Simulation summary

AM05 predicts that hexagonal CoCu2Sn2 (space group P-6m2) has a density of states within about 0.2 eV of the Fermi level of 0.374 states/eV per atom.
WC predicts that monoclinic AuAs (space group P21/m) (using the AuSb cell parameters) has a density of states within about 0.2 eV of the Fermi level of 0.443 states/eV per atom and a mean Fermi velocity of 6.851 10⁵ m/s.
optB86b-vdW predicts that orthorhombic Ta2AlCo5 (space group C222) (uniaxial [100] strain of +2.4%, laterally clamped) has a net moment of 0.25 μB/atom.
DFT-LDA predicts that C2INO (space group P-1) (remark: without LO-TO splitting) has a top optical phonon of 2248 cm-1.